DFT results

When triclinic Pb2LaMo3O12 (lead lanthanum molybdenum oxide) [P-1] is calculated with r2SCAN+U, the heat of formation is -2.20 eV per atom.
When chalcopyrite CdGeAs2 [I-42d] is calculated with r2SCAN+rVV10, the heat of formation is -0.13 eV per atom. Experimentally, it has a formation enthalpy of -64.8 kJ/mol, or -0.168 eV/atom.
We ran r2SCAN on CsFe4Te4 [Cmmm] and found that its heat of formation is -0.36 eV per atom.
When cubic Mg6GaO8 (magnesium gallium oxide) [Fm-3m] is calculated with r2SCAN, the heat of formation is -2.65 eV per atom.
We ran r2SCAN+rVV10 on monoclinic Ba16GeO17 [P21/m] and found that its heat of formation is -2.73 eV per atom.
We ran r2SCAN on orthorhombic GePS [Pnma] and found that its heat of formation is -0.16 eV per atom.
When Ca4CoHf5Ti5SbO28 [P1] is calculated with r2SCAN+rVV10, the heat of formation is -3.34 eV per atom.
We ran r2SCAN on orthorhombic LiBO2 [Pbcm] and found that its heat of formation is -2.50 eV per atom. When LiBO2 (P21/c) is measured, the formation enthalpy is -1032.2 kJ/mol (298.15 K).
When trigonal Mg2SiO4 [P-3m1] is calculated with r2SCAN, the heat of formation is -3.01 eV per atom. Experiment gives Mg2SiO4 (Pnma) a formation enthalpy of -2174 kJ/mol (298 K).
We ran HSE06 on ZnInGaGeAs4 [I-4] and found that its heat of formation is -0.30 eV per atom.
We ran HSE06 on GdBiFe2O6 [Pmn21] and found that its heat of formation is -2.04 eV per atom.
When cubic PrOs4P12 (praseodymium osmium phosphide) [Im-3] is calculated with r2SCAN, the heat of formation is -0.68 eV per atom.